DFT results

Task: estimate the r2SCAN result for hexagonal KMo3Te3 in No. 176 (remark: doubtful: two programs disagree under PBEsol).
Answer: average volume per atom 27 Å³/atom

Q: What does r2SCAN give for the (110) face of tetragonal Ti2NbCN2 in No. 139 (8.6 Å thick)?
A: The D(E) averaged from about 0.2 eV below to about 0.2 eV above EF is 0.426 states/eV per atom.

Q: What does MACE-MPA-0+D3(BJ) (machine-learned potential) give for a substitutional Zr impurity at the Sr site (Zr_{Sr}) in cubic perovskite strontium germanate (site fraction 1/8)?
A: The substitution energy is 1.2 eV.

Task: estimate the PBEsol result for the (10-10) surface of PtNi2Al3 in P-3m1 (3.6 Å film).
Answer: E_surf 2.1 J/m2

Task: estimate the PET-OMat-S (machine-learned potential) result for tetragonal Co2AlSiGe2 in No. 115.
Answer: average volume per atom 14 Å³/atom

Task: estimate the rSCAN result for Cs2AlH3F2 in Amm2 (remark: doubtful: it includes the strain energy of another functional's geometry).
Answer: ΔH_mix relative to Cs2AlF5 (P4/mmm) and Cs2AlH5 (P4/mmm) 20.39 meV/atom

Task: estimate the r2SCAN result for a substitutional Sn impurity at the Al site (Sn_{Al}) in trigonal Al2C in No. 164 (site fraction 1/18).
Answer: cell parameter a 3.093 angstrom, c 4.524 angstrom, mean distance between the dopant and its 3 nearest neighbours 2.239 angstrom and volumetric strain based on volume per atom 1.973 %

Task: estimate the BEEF-vdW result for a substitutional Hg impurity at the Cu site (Hg_{Cu}) (site 1 of 2) in enargite-type Cu3SbS4 (site fraction 1/12) (remark: doubtful: it includes the strain energy of another functional's geometry).
Answer: substitution energy 0.7 eV

Task: estimate the r2SCAN+rVV10 result for a substitutional Al impurity at the In site (Al_{In}) (next to 4 P) in monoclinic In2Ga2P3As in No. 8 (site fraction 1/8).
Answer: substitution energy -0.8 eV

Task: estimate the HSE06 result for a neutral Te-on-Se antisite (Te_{Se}) (site 3 of 3) in rhombohedral Pb8Se5Te3 in No. 166 (cell size N_atoms = 48).
Answer: average outward displacement of the defect's nearest neighbors 0.104 angstrom and largest displacement magnitude among host-lattice atoms 0.105 angstrom

Task: estimate the rVV10 result for TaSe2 in P-6m2.
Answer: enthalpy of formation -0.7 eV/atom

Q: What does r2SCAN give for tetragonal MoPd3 in No. 139?
A: The D(E) averaged from about 0.4 eV below to about 0.4 eV above EF is 0.746 states/eV per atom.

Q: What does PBEsol give for tetragonal Sc2Ti2Sn2O in No. 139 (remark: without LO-TO splitting)?
A: The highest Γ-point phonon frequency is 531 cm⁻¹.

Q: What does HSEsol give for the (11-20) face of rhombohedral SrGeF6 (strontium hexafluorogermanate) in No. 166 (3.6 Å thick) (remark: doubtful: it includes the strain energy of another functional's geometry)?
A: The E_surf is 0.2 J/m2.

Task: estimate the MACE-MPA-0 (machine-learned potential) result for the (11-20) face of hexagonal Sc4InAl in No. 187 (7.4 Å thick).
Answer: E_surf 1.1 J/m2

Q: What does DD-r2SCANH give for a substitutional P impurity at the S site (P_{S}) (next to 6 Sr) in tetragonal Sr3CaS4 in No. 123 (site fraction 1/16) (remark: doubtful: the run may have ended in a false, metastable or unconverged electronic or spin state)?
A: The calculated widest DOS gap near the Fermi level EF is 2.423 eV and the calculated occupied-unoccupied gap is 0.000 eV.

Task: estimate the WC result for a substitutional Pd impurity at the Ta site (Pd_{Ta}) in orthorhombic LaTaO4 (lanthanum tantalate) in No. 36 (12.5% Pd doping).
Answer: total spin magnetic moment of the cell 1 μ_B

Q: What does PBEsol give for the (001) surface of CsAlSe2 in C2/c (22.2 Å film)?
A: The E_surf is 0.5 J/m2.

Task: estimate the PBEsol result for a substitutional Bi impurity at the Ge site (Bi_{Ge}) (site 1 of 7) in trigonal Sn5Ge7 in No. 156 (site fraction 1/21).
Answer: substitution energy 0.4 eV

Task: estimate the r2SCAN result for La substituting for Sc (next to 8 Al) in Sc4AgAl3 in Pmmm (1 in 16).
Answer: substitution energy 0.8 eV

Task: estimate the r2SCAN result for a substitutional Sn impurity at the Ga site (Sn_{Ga}) (site 3 of 3) in tetragonal Ca2Cu3ZnGa4 in No. 115 (site fraction 1/16) (remark: doubtful: the cells may differ in a second way, such as a distortion that only some of them made, so their differences needn't come from the stated change).
Answer: D(E) averaged from about 0.4 eV below to about 0.4 eV above EF 0.380 states/eV per atom

Task: estimate the MS2 result for SnO2 in P63/mmc.
Answer: electron band mass 0.25 m_0
As measured, SnO2 (P42/mnm) has an electron mass of 0.3 m_e (density-of-states).

Task: estimate the PET-OMat-S (machine-learned potential) result for orthorhombic HgZn3Se4 in No. 31.
Answer: enthalpy of formation -0.6 eV/atom

Task: estimate the HSE06 result for a neutral Ga-site vacancy (V_{Ga}) in tetragonal Sc3RhGa2 in No. 123 (cell size N_atoms = 24).
Answer: D(E) averaged from about 0.4 eV below to about 0.4 eV above EF 0.389 states/eV per atom

Task: estimate the r2SCAN result for monoclinic Nb5V in No. 12.
Answer: minimum interatomic distance 2.778 angstrom

Task: estimate the optPBE-vdW result for Cl substituting for Te (3-fold site) in a sheet of As2Te3 (8.33% Cl) (remark: doubtful: the moment doesn't fit the electron count, so bands are partly filled on this k-mesh).
Answer: total spin magnetic moment of the cell 0.555 μ_B and maximum local spin moment 0.038 μ_B

Q: What does r2SCAN give for a neutral Se-on-Sn antisite (next to 4 S and 2 Se) in PbSnSSe in P2/m (32-atom cell)?
A: The average outward displacement of the defect's nearest neighbors is 0.132 angstrom and the largest displacement magnitude among host-lattice atoms is 0.372 angstrom.

Q: What does HSE06 give for trigonal Sr2MgS3 in No. 164?
A: The calculated widest DOS gap near the Fermi level EF is 3.466 eV and the calculated occupied-unoccupied gap is 3.466 eV.

Q: What does r2SCAN give for monoclinic MnPt5 in No. 12 (remark: not the ground state)?
A: The longitudinal sound velocity vl (polycrystalline) is 4.212 km/s, the vt (polycrystal) is 1.977 km/s and the elastic Debye temperature θD is 267.8 K.

Task: estimate the HSEsol result for hexagonal La2Rh3Ge in No. 194.
Answer: D(E) averaged from about 0.4 eV below to about 0.4 eV above EF 0.501 states/eV per atom

Task: estimate the MS-B86bl result for a neutral Se-site vacancy (V_{Se}) (next to 3 Ni) in a sheet of IrNi3Se8 (cell size N_atoms = 36).
Answer: D(E) averaged from about 0.4 eV below to about 0.4 eV above EF 0.476 states/eV per atom

Task: estimate the r2SCAN result for the (10-11) surface of TaW2Mo2 in R-3m (11.2 Å film).
Answer: E_surf 3.8 J/m2